{"compound": "Cu2O(100) model of the Cu native oxide, with 5.6 bridging OH sites per nm²", "system": "reaction O-H* + MoCl5 → O-MoCl4* + HCl at a full inhibitor layer of acetylacetone (enol) (bound by Hacac + OH* → C5H7O2* + H2O; 2.8 per nm²), less one molecule per cell,, A = 1.43 nm² per cell", "method": "HSE06-D3(BJ)//r2SCAN+rVV10", "remark": "not checked against measurements; an unconfirmed saddle; its electronic state is in doubt", "ΔETS (vs. separated reactants) [eV]": -1.26, "activation barrier from the adsorbed state [eV]": 1.17, "shift of the transition-state energy by the inhibitor, inhibited less uninhibited surface, each at its best site [eV]": 0.74}
{"compound": "Ru", "space_group": "P6_3/mmc", "system": "unsupported nanowire of diameter 0.8 nm with its axis along [0001], made, 16 atoms/cell", "method": "PBEsol on rescaled r2SCAN geometries", "remark": "this method missed its lab check on elements' work functions", "work function Φ [eV]": 4.56}
{"compound": "La-substituted polar orthorhombic ZrO2 with La on 6.25% of cation sites and 1.56% of the O sites vacant to compensate it", "system": "Zr30La2O63 SQS (one configuration), (001) film, in-plane strain 0% biaxial, single domain, long axis labelled 1, polarization axis labelled 3 with its sense taken from the fluorite parent", "method": "DFT-LDA", "remark": "not checked against measurements", "piezoelectric modulus e33 [C/m²]": -1.83, "piezoelectric modulus e31 [C/m²]": -1.09, "piezoelectric modulus e32 [C/m²]": -1.70, "piezoelectric modulus e15 [C/m²]": -0.18, "piezoelectric modulus e24 [C/m²]": 0.74}
{"compound": "amorphous mixed oxide of indium, gallium and zinc in the atomic proportions 2:1:2", "system": "In atom (bonded to 5 O; to 6 O without the defect; 2.44 Å from the defect) at an O vacancy (charge 0; the missing O was bonded to 3 In and 1 Ga; nearest metals Ga at 1.6 Å, In at 1.9 Å, In at 2.4 Å, In at 2.4 Å and Ga at 3.5 Å)", "method": "r²SCAN", "remark": "not checked against measurements; a learned potential made the glass; with the core hole its sign may differ", "ΔEB(In 1s, initial state) with respect to the pristine-film In average [eV]": -0.03, "change in the atom's initial-state In 1s binding energy on introducing the defect [eV]": 0.36}